Simulation summary

r2SCAN+U shifted to the HSE06 gap gives Sr2CoMoO6 [P21/c] a calculated E_onset − E_g of 0.28 eV, a threshold energy for direct absorption of 10 per micrometer of 3.06 eV, a direct optical absorption coefficient α at λ = 589 nm of 0.00 per μm and an ideal solar cell efficiency η (thickness L = 0.5 μm, direct absorption) of 5.8 %.
r2SCAN+U predicts that Fe1 Li1 O4 Si1 [Pc] has a largest sphere-integrated spin magnetic moment of 3.82 μ_B and a min E(other magnetic orders) − min E(altermagnetic orders) of -5.8 meV per magnetic atom.
r2SCAN+rVV10 gives Sr4BiAt5 [C2/m] a principal component of the electric field gradient at the bismuth site of 3.94 ×10²¹ V/m², a Bi-site field-gradient asymmetry parameter of 0.81, a size of the Bi NMR quadrupolar coupling C_Q of 40.2 MHz and a highest-frequency Bi NQR line of 6.34 MHz.
r²SCAN predicts that the strontium magnesium platinum oxide Sr2MgPtO6 [R-3] has a reflection dip wavelength λ_dip of 490 nm and a dip reflectance of 5 %.
r²SCAN gives NbPd2Ag intermetallic [P4/mmm] an average partial charge on niobium by Bader partitioning of 1.08 e, an average partial charge on palladium by Bader partitioning of -0.56 e and an average partial charge on silver by Bader partitioning of 0.05 e.
r²SCAN gives N1 Se5 Ti4 [C2/m] an average volume per atom of 18.3 Å3/atom.
r2SCAN+U predicts that Ca1 Cu3 Ga2 O12 Ru2 [C2/m] has an average volume per atom of 10.1 Å3/atom.
r2SCAN+rVV10 gives CuBr-IV an elastic shear modulus of 10.9 GPa, a Young's modulus E of 28.6 GPa, a Poisson's ratio σ of 0.31, a mass density of 5.58 g/cm^3, a hydrostatic bulk modulus of 22.9 GPa and an elastic anisotropy (universal index) of 1.4. As measured, CuBr (F-43m) has a density of 5.05 g/cm³. As measured, CuBr (zincblende, F-43m) has a bulk modulus of 39 GPa.
r²SCAN gives the barium lead magnesium oxide Ba3Pb2MgO6 [P-3m1] an electron effective mass of 0.50 mₑ.
r2SCAN+rVV10 gives Sr2C2At [C2/c] a calculated band gap including spin-orbit coupling of 0.00 eV.
r2SCAN+rVV10 gives C11H11CaNO7 [P-1] an elastic constant C11 of 39.9 GPa, an elastic constant C12 of 16.0 GPa, an elastic constant C13 of 12.7 GPa, an elastic constant C22 of 63.0 GPa, an elastic constant C23 of 13.0 GPa and an elastic constant C33 of 25.3 GPa.
r2SCAN+U gives Mo1 O24 P6 V3 [P1] a Pugh ratio (K/G) of 1.40, a longitudinal wave velocity of 6.24 km s⁻¹, a transverse acoustic velocity of 3.78 km s⁻¹, a mean acoustic wave velocity of 4.17 km s⁻¹, a Debye temperature T_D of 530 K and a κ_ph,min of 1.4 W/mK.
r²SCAN predicts that Cs2 Eu1 O7 P2 [C2/c] has an electron effective mass of 0.49 mₑ.
r²SCAN gives Fe3Co2Ir intermetallic [Cmmm] a Fe 3d projected DOS at the Fermi level (states/eV per Fe atom) of 0.72, a Co 3d projected DOS at the Fermi level (states/eV per Co atom) of 0.21 and an Ir 5d projected DOS at the Fermi level (states/eV per Ir atom) of 0.27.
r²SCAN gives YPb3 [Pm-3m] a plasma frequency ω_p of 6.94 eV, a root-mean-square Fermi velocity of 9.39 ×10⁵ m/s and a λ × ρ_0 of 10.2 ×10⁻¹⁶ Ω m².
r²SCAN gives LaRh4Bi intermetallic [F-43m] a ⟨V_Bader⟩(La) of 18.9 Å3, a ⟨V_Bader⟩(Rh) of 17.3 Å3 and a ⟨V_Bader⟩(Bi) of 21.8 Å3.